hydroxylated α-cristobalite SiO2(101) (single silanols, 4.9 OH/nm²), Hf atom (in C6H15HfO3; bonded to 3 O, and to 2 O of the surface) of the adsorbed product of the step O-H* + Hf(OEt)4 → O-Hf(OEt)3* + EtOH, coverage 0.61 × 10¹⁴ cm⁻²; r²SCAN ΔSCF on r²SCAN+rVV10 geometries (remark: not checked against measurements; the product may have lower forms; less sure for a transition metal in a compound); core-level Hf 4f7/2 binding-energy shift (relative to Hf bonded to 4 O in gaseous Hf(OEt)4) 0.36 eV; initial-state part of the Hf 4f7/2 shift (relative to Hf bonded to 4 O in gaseous Hf(OEt)4) 0.93 eV; final-state (screening) part of the Hf 4f7/2 shift (relative to Hf bonded to 4 O in gaseous Hf(OEt)4) -0.57 eV
Si2H6* → SiH3SiH2* + H* on Co/Si-terminated CoSi(100); harmonic transition-state theory on rev-vdW-DF2 (remark: this method missed its lab check on barriers; the barrier may be too low, as DFT didn't follow the whole path; it probably has a faster way to split); log10(k1/s⁻¹), forward step, T = 200 °C 11.2; log10(k1/s⁻¹), forward step, T = 300 °C 11.6; log10(k1/s⁻¹), forward step, T = 400 °C 11.8; log₁₀(k_−1/s⁻¹), reverse step, per site with θ = 1 for each reacting adsorbate, T = 300 °C 7.6; base-10 logarithm of the reactive sticking coefficient at 300 °C 0.0
the reaction cyclo[C(CHCH)CHCHCHCH]* + O* → cyclo[C(CHC)CHCHCHCH]* + OH* on Ir(111); RPBE//rev-vdW-DF2; reaction barrier referenced to the separately adsorbed reactants 1.42 eV
MoOF4 adsorbed on Mo(321); detailed balance with unit sticking on rev-vdW-DF2 (remark: this method missed its lab check on binding energies; some starts fell apart, so it may be short-lived); log10 of the desorption rate constant in s⁻¹ at 200 °C -28.8; log10 of the desorption rate constant in s⁻¹ at 300 °C -20.8; log10 of the desorption rate constant in s⁻¹ at 400 °C -15.1
clean TiN(100), tricarbonyl(trimethylenemethane)ruthenium adsorbed on a full inhibitor layer of butanethiol (bound by BuSH → C4H9S* + ½ H2; 5.6 per nm²), less one molecule per cell,, 1.78 nm² surface unit cell; r²SCAN+rVV10 (remark: not checked against measurements; the reference layer relaxed to a lower form); molecular E_ads, negative for exothermic adsorption -0.45 eV
dissociative electron attachment to gas-phase W(NH2) giving W⁻ + NH2; CCSD(T)//ωB97X-D3(BJ) (remark: not checked against measurements; a ground state's spin is unsure); thermodynamic threshold energy at 0 K 2.71 eV
Hf0.5Zr0.5O2 in the polar orthorhombic Pca2_1 phase, (111) film, +1% biaxial strain, Hf16Zr16O64 SQS cell, homogeneous polarization switching via Pbcm with O crossing the cation planes; r²SCAN+rVV10 (remark: not checked against measurements); transition-state energy for polarization switching, relative to the initial polar state 158.7 meV per formula unit; Ps along c (ΔP/2) 68.7 μC/cm2; out-of-plane spontaneous polarization 39.6 μC/cm2
sinoite (Si2ON2), interstitial B atom (B_i); hybrid DFT (HSE06) (remark: a lower state may be missing; the carriers may be the host's own; a charge may not be stable; the host's gap may be too narrow; this method missed its lab check); (-2/-3) level relative to the valence band maximum 5.92 eV; (-2/-3) level's depth below the conduction band minimum 0.67 eV
bare WC(0001), ending in W, MoOCl4 adsorbed, 0.88 nm² surface unit cell; r²SCAN+rVV10; Δμ per cell on adsorption (positive for positive end outward) -0.09 e Å; ΔΦ_ads 0.17 eV; zero-point energy correction to the adsorption energy -0.01 eV; harmonic adsorption entropy at 250 °C and 1 bar -174 J/(mol K)
Ni5Sb2 in C2/m, r2SCAN structure, axes b < c < a; HSE06 + Boltzmann transport with a constant mean free path (remark: the same calculation in r2SCAN missed its lab check; the mean Hall coefficient's sign depends on the scattering that is assumed); low-field ordinary Hall constant at 295 K, averaged over field directions (positive if hole-like) 0.010 ×10⁻¹⁰ m³/C
transfer of the cyclic ligand from Ru(cyclo[CCHCHCHCHCH])* to the Al-terminated RuAl(100) surface, leaving a bare Ru adatom; rev-vdW-DF2 (remark: this method puts whole depositions too far uphill); reaction energy with each species adsorbed separately 0.84 eV
free-standing (0001) film of 8 cation layers cut from layered hexagonal (P63/mmc) ZnO, hkl relative to a 3.4 Å × 3.4 Å × 4.4 Å cell, unpassivated; r²SCAN+rVV10 (remark: not checked against measurements; the k-mesh can miss a band edge); electron affinity (EA) based on the bulk conduction band edge, averaged over the top and bottom surfaces 4.28 eV
oxygen vacancy (V_O) in amorphous indium gallium oxide with In:Ga = 1:2, simulation cell of 180 atoms, sample ID 5; DD-PBE0 + transition-state theory with r²SCAN prefactors (remark: a learned potential made the glass; not checked against measurements; the highest saddle's energy is only estimated); diffusion activation energy of the defect (charge state +2, 100–400 °C) 1.18 eV; log D0 (base 10, D0 in cm²/s) from the Arrhenius relation D = D0 exp(-Ea/kT), q = +2, 100 to 400 °C -1.8
ScAl3, B step (close-packed, with a triangular microfacet) on the (111) surface, L12 structure, unreconstructed, one layer high, from the vicinal (221) surface with terraces 8.3 Å wide, lowest-energy edge termination in PBEsol at midway chemical potentials, whose least coordinated atom is Sc with 7 neighbours, with 0.33 more Sc atoms per period than the crystal and its terraces would have; r²SCAN+rVV10 on rescaled PBEsol geometries (remark: such dipoles came out smaller than the few measured ones); dipole moment per step-edge period μ_step (positive for a work function decrease) 0.532 D
gas-phase dissociative electron attachment e⁻ + Hacnac → CH3NHC(CH3)CHCO + CH3⁻, parent molecule: 4-methylamino-3-penten-2-one; PBE0-D3(BJ)//ωB97X-D3(BJ) (remark: not checked against measurements); thermodynamic threshold energy at 0 K 3.68 eV
t-ZrO2 (110) slab in vacuum (P42/nmc, 8 cation layers), indices w.r.t. 3.6×3.6×5.2 Å cell, O swapped for 2 F on both sides, 2× per side per 26 Å²; r²SCAN+rVV10 (remark: not checked against measurements; it may have no barrier to the lower form; only metastable; the k-mesh can miss a band edge); energy from the valence band maximum to the vacuum level (average of both surfaces) 7.95 eV; EA (average of both surfaces) 3.49 eV; calculated band gap (counting any surface states) 4.46 eV
an O vacancy holding two H in amorphous In-Ga-Zn oxide (In:Ga:Zn = 2:1:1), mean over sites; DD-PBE0 (remark: a learned potential made the glass; not checked against measurements); H incorporation energy per atom in the vacancy, referenced to H2 gas, charge 0 when empty and 0 when filled, Fermi level at the CBM (negative is favorable) 0.22 eV; H incorporation energy per atom in the vacancy, referenced to H2 gas, charge +2 when empty and 0 when filled, Fermi level at the CBM (negative is favorable) -0.22 eV
gaseous SeH(iPr), name: hydrido(isopropyl)selenium; B2GP-PLYP-D3(BJ)//ωB97X-D3(BJ) (remark: not checked against measurements; the ion is at best metastable); AEA (anion consists of loosely bound fragments) -0.27 eV
gas-phase ligand-exchange reaction TiBr4 + AlH3 → TiHBr3 + AlH2Br; collision-limit rate theory on PBE0-D3(BJ)//ωB97X-D3(BJ) (remark: not checked against measurements; no saddle was found, and the real rate may be far lower); upper-bound log₁₀[k∞(100 °C)/(cm³ molec⁻¹ s⁻¹)] -10.0; upper-bound log₁₀[k∞(200 °C)/(cm³ molec⁻¹ s⁻¹)] -9.6; upper-bound log₁₀[k∞(300 °C)/(cm³ molec⁻¹ s⁻¹)] -9.5; upper-bound log₁₀[k∞(400 °C)/(cm³ molec⁻¹ s⁻¹)] -9.4
Zr3O in P6322, #182, crystal structure from r2SCAN; r²SCAN+SOC + Boltzmann transport with a constant relaxation time (remark: the same calculation in r2SCAN missed its lab check on Hall coefficients for a constant mean free path; a component's sign depends on the scattering that is assumed; so anisotropic that a polycrystal's value can lie far from the mean); low-field Hall coefficient R0 for H ∥ a at T = 295 K -0.700 ×10⁻¹⁰ m³/C; RH (ordinary, B → 0, B ∥ c, T = 295 K, negative if electron-like) 9.85 ×10⁻¹⁰ m³/C; low-field ordinary Hall constant at 295 K, averaged over field directions (positive if hole-like) 2.82 ×10⁻¹⁰ m³/C
Si–Ge bond cleavage by aqueous OH⁻ in Si(OSiH3)2(GeH3)-GeH3 (a cluster model of SiGe beneath its native oxide), explicit solvation by 3 further H2O, 1 mol dm⁻³ etchant, by an associative mechanism; PBE0-D3(BJ)/SMD//B3LYP-D4 (remark: this method missed its lab check; in ωB97M-V/SMD it lies below a neighboring minimum, so is no barrier from that side); Gibbs free energy of TS2 (Si–Ge bond cleavage) relative to the separated reactants at 25 °C 4.1 kJ mol⁻¹
transfer of one hydrogen atom from adsorbed CH2OH to the Mo/N-terminated β-Mo2N(001) surface to leave adsorbed CHOH; harmonic transition-state theory on optB88-vdW//rev-vdW-DF2 (remark: the same calculation in rev-vdW-DF2 missed its lab check on barriers; the program warned about an electronic state); log10(k1/s⁻¹), forward step, T = 200 °C 6.1; log10(k1/s⁻¹), forward step, T = 300 °C 7.3; log10(k1/s⁻¹), forward step, T = 400 °C 8.2; log₁₀(k_−1/s⁻¹), reverse step, per site with θ = 1 for each reacting adsorbate, T = 300 °C 7.1
step in which adsorbed HCOOH and adsorbed Cl react to give adsorbed HCOO and adsorbed HCl on W(110); rev-vdW-DF2 (remark: not checked against measurements); reaction energy with each species adsorbed separately 1.28 eV
amorphous InGaZnO4, O atom (of a hydroxyl; neighbours Ga at 1.96 Å (which has 5 O), Zn at 2.07 Å (5 O), In at 2.55 Å (5 O); H at 1.000 Å; 1.0 Å from the defect) at interstitial H (charge -1; as a hydroxyl; nearest metals Ga at 2.6 Å, Zn at 2.6 Å, Zn at 2.8 Å, In at 2.9 Å and In at 3.1 Å); LAK ΔSCF on r²SCAN geometries (remark: a learned potential made the glass; metals trap two of the electrons, and in HSE06 such forms are almost never as stable as charge +1; without the cell's charged background, about 0.2 eV higher per unit of positive charge); core-electron binding energy shift ΔCEBE of O 1s from the O mean in the defect-free film 0.63 eV
the gas-phase dissociative ionization e⁻ + InCl(NH2) → In(NH2) + Cl⁺ + 2 e⁻; ωB97M-V//ωB97X-D3(BJ) (remark: not checked against measurements); thermodynamic threshold energy at 0 K 15.26 eV
SiMe2Cl2 adsorbed on Si0.5Ge0.5(100)-(2×1), with one H on each dimer atom, undissociated, 0.82 molecules/nm²; r²SCAN+rVV10 (remark: one random arrangement of the alloy); minimum non-bonding separation of adsorbate Cl from surface H 2.96 Å
gas-phase ligand-exchange reaction HfI4 + AlH(CH3)2 → HfHI3 + Al(CH3)2I; ωB97X-D3(BJ); Hf-H distance (new bond, first product) 1.82 Å; Mayer bond order of the first product's new hafnium–hydrogen bond 0.99; charge on Hf in the first product from Hirshfeld population analysis 0.46 e; interatomic distance R(Al-I) of the newly created bond in the second product 2.47 Å; Mayer bond order of the new Al-I bond in the second product 1.13; Hirshfeld (stockholder) charge on the second product's Al atom 0.53 e
nitrogen vacancy in an O-rich TiN(001)/a-Al2O3/TiN(001) stack (5.2 additional O per nm²), 4.3 Å into the electrode, measured from interface 1, bonded to 6×Ti, 8.6×10¹³/cm²; LAK (remark: one site in one model; not checked against measurements); formation energy at the Fermi energy of the electrode, using the N2 molecule as the chemical potential reference 3.11 eV
one added water molecule (whole or as two hydroxyls) in amorphous In-Zn oxide (In:Zn = 5:1), at a site beside a void where it rests at charge 0 as two hydroxyls, with O bonded to Zn at 2.01 Å, Zn at 2.06 Å, In at 2.16 Å, and O bonded to In at 2.25 Å, In at 2.27 Å, In at 2.28 Å, Fermi level at the conduction band minimum, against water vapour; DFT (r2SCAN) (remark: a learned potential made the glass; not checked against measurements, and a related check on crystals missed; without dispersion; one site in one model; includes a lasting rearrangement of the glass); charged-state formation energy (q = 0) -1.52 eV
isolated neutral Cd–Ba diatomic system, lowest-energy state found, zero impact parameter, as a function of c.m. collision energy; scalar-relativistic MP2 (remark: not checked against measurements); minimum approach distance at an energy of 1000 eV 0.735 Å
wurtzite AlN co-doped with Zn (16.7% of cation sites) and Si (16.7% of cation sites), zero external stress, random alloy modelled by one Al32Zn8Si8N48 SQS; DFT (LDA) (remark: not checked against measurements); a lattice parameter 3.079 Å; c-axis lattice constant 4.968 Å
AlN in P63mc, wurtzite structure, in shear on (10-10) along [-12-10], other stresses relaxed; DFT (r2SCAN); normal strain εn across the shear plane at γ = 1.4% 0.0 %; normal strain εn across the shear plane at γ = 3.5% 0.1 %; normal strain εn across the shear plane at γ = 7% 0.5 %; normal strain εn across the shear plane at γ = 10.5% 1.0 %; normal strain εn across the shear plane at γ = 14% 1.6 %; normal strain εn across the shear plane at γ = 17.5% 2.2 %